otherwise H-covered Si(001)-2×1, band of the Si-Si stretch of SiH3 bonded to Si (mixed with the motion of the slab's own bonds; one mode per cell) at the reacting site after the step Si2H6(g) → Si2H5* + H* (at the two atoms of one dimer (bare Si and bare Si)), 2.4 nm² cell | DFT-PBEsol (remark: the product may have lower forms) | wave number (harmonic): 404 1/cm
hydroxylated α-Al2O3(0001) surface with 15.3 bridging OH groups per nm², band of the bend of OH bonded to two Al (the 2nd highest in wavenumber of 3 such; 2 modes per cell) at the reacting site before the step O-H* + SiMe3(NMe2) → O-SiMe3* + HNMe2, computational cell 1.4 nm² in area | rev-vdW-DF2 (remark: such values missed their lab check in r2SCAN+rVV10; less sure, as it couples to atoms that were held) | harmonic vibrational frequency (intensity-weighted average): 791 1/cm
beta-Ga2O3 (C2/m), interstitial H next to interstitial O, charge +1, at a 3-fold site of O, C1 symmetry, local vibrational mode: the 3rd highest of 4, mainly a stretch of O-O | HSE06 at r2SCAN's lattice (remark: its lab check passed, but had no case like this) | harmonic vibrational frequency (80-site supercell, single k-point): 1130 1/cm
baddeleyite-type hafnia, Sc at the Hf position next to Si at the Hf position, charge -1, C1 symmetry, local vibrational mode: the 2nd highest of 2, mainly a stretch of O-Si | DFT (r2SCAN) (remark: its lab check passed, but had no case like this; may lie within the host's longitudinal optical band) | wave number within the harmonic approximation: 855 1/cm | harmonic frequency with the defect's ²⁸Si replaced by ³⁰Si: 849 1/cm | harmonic LVM frequency with one ¹⁶O located 1.67 Å from the defect Si replaced by ¹⁸O: 832 1/cm
hexagonal boron nitride, H interstitial next to the H interstitial, at the measured lattice, charge 0, nearly C2h symmetry, local vibrational mode: the only one, mainly a stretch of H-H | RPBE | wave number within the harmonic approximation: 4413 1/cm
AlN(0001), with NH2 on three in four of the top Al atoms and NH3 on the rest, band of the Al-N stretch of NH3 bonded to Al (mixed with the motion of the slab's own bonds; wag of NH2 bonded to Al; 4 modes per cell), 1.0 nm² cell | r2SCAN+rVV10 (remark: the slab has an unscreened polarization field) | harmonic vibrational frequency (intensity-weighted average): 581 1/cm | harmonic wavenumber with deuterium substituted for hydrogen: 510 1/cm
hydroxylated α-cristobalite SiO2(101) (single silanols, 4.9 OH/nm²), band of the Mo-N stretch of NH2 bonded to Mo (mixed with the wag of NH2 bonded to Mo; one mode per cell) at the reacting site after the step O-MoCl4* + NH3 → O-MoCl3(NH2)* + HCl (earlier: MoCl5 binds at O-H and loses Cl as HCl), computational cell 1.6 nm² in area | DFT-PBEsol (remark: such values missed their lab check in r2SCAN+rVV10; the product may have lower forms) | wave number (harmonic): 653 1/cm
gaseous TeCl2⁻, doublet, anion of: tellurium dichloride | ωB97X-D3(BJ) | harmonic vibrational wavenumber (mode 1 of 4, in increasing order): 24 1/cm | harmonic vibrational wavenumber (mode 2 of 4, in increasing order): 80 1/cm | harmonic vibrational wavenumber (mode 3 of 4, in increasing order): 218 1/cm | harmonic vibrational wavenumber (mode 4 of 4, in increasing order): 261 1/cm
Ge(100)-(2×1), with one OH and one H on each dimer, and every OH on the same side of the row, band of the torsion of OH bonded to Ge (the higher in wavenumber of 2 such; one mode per cell) at the reacting site after the step O-H* + SiMe3(NMe2) → O-SiMe3* + HNMe2, 1.3 nm² cell | DFT-PBEsol (remark: the product may have lower forms) | wave number (harmonic): 532 1/cm
zircon-type hafnium silicate, Hf vacancy next to the H interstitial, charge -3, C1 symmetry, local vibrational mode: the only one, mainly a stretch of O-H | HSE06 at r2SCAN's lattice | wave number within the harmonic approximation: 3642 1/cm
sinoite (disilicon dinitride oxide), B at the Si position, charge -1, C1 symmetry, local vibrational mode: the 2nd highest of 3, mostly of atoms other than the defect's B, in a phonon gap | PBEsol at r2SCAN's lattice (remark: its lab check passed, but had no case like this) | wave number within the harmonic approximation: 850 1/cm
zinc-blende SiGe, B interstitial, an ordered alloy, charge -1, Cs symmetry, local vibrational mode: the highest of 5 found about its light atoms | DFT (r2SCAN) (remark: the defect has a further local mode, which wasn't calculated; may depend on the cell's size and k-points) | wave number within the harmonic approximation: 682 1/cm | mode wavenumber in the harmonic approximation (defect B as B-10 rather than B-11): 710 1/cm | harmonic frequency with one ²⁸Si atom 2.06 Å from the defect's B replaced by ³⁰Si: 680 1/cm
β-silicon nitride (P63/m), Hf at the Si position next to Mg at the Si position, charge 0, C1 symmetry, local vibrational mode: the 3rd highest of 4, mostly of atoms other than the defect's Mg, in a phonon gap | RPBE at r2SCAN's lattice (remark: its lab check passed, but had no case like this) | wave number within the harmonic approximation: 781 1/cm
gaseous GaOI⁺, doublet, cation of: iodooxogallium | ωB97X-D3(BJ) | harmonic vibrational wavenumber (mode 1 of 4, in increasing order): 120 1/cm | harmonic vibrational wavenumber (mode 2 of 4, in increasing order): 125 1/cm | harmonic vibrational wavenumber (mode 3 of 4, in increasing order): 300 1/cm | harmonic vibrational wavenumber (mode 4 of 4, in increasing order): 765 1/cm
clean Si0.75Ge0.25(001)-2×1, band of the rock of GeH3 bonded to Si (mixed with the motion of the slab's own bonds; 2 modes per cell) at the reacting site after the step GeH4(g) → GeH3* + H* (at the two atoms of one dimer (bare Si and bare Si)), computational cell 2.4 nm² in area | rev-vdW-DF2 (remark: the product may have lower forms) | harmonic vibrational frequency (intensity-weighted average): 451 1/cm
gaseous ReCl3⁺, quartet, cation of: rhenium trichloride | ωB97X-D3(BJ) | harmonic vibrational wavenumber (mode 1 of 6, in increasing order): 70 1/cm | harmonic vibrational wavenumber (mode 2 of 6, in increasing order): 116 1/cm | harmonic vibrational wavenumber (mode 3 of 6, in increasing order): 117 1/cm | harmonic vibrational wavenumber (mode 4 of 6, in increasing order): 473 1/cm | harmonic vibrational wavenumber (mode 5 of 6, in increasing order): 500 1/cm | harmonic vibrational wavenumber (mode 6 of 6, in increasing order): 500 1/cm